Computed values

With GGA-PBEsol, we obtain for tetragonal Pt4NiCu5 in P4/mmm, #123 (+2% biaxial strain in the (001) plane) a R at 589 nm of 60.96 %, an index of refraction n for 589 nm light of 2.404, an index of refraction n for 193 nm light of 1.483 and an imaginary refractive index (193 nm) of 1.566.